B1 ClLi, start: r²SCAN | GW (G₀W₀@r²SCAN) | calculated energy gap: 9.7 eV; vs experiment: band gap 9.5 eV (rock-salt, approximate)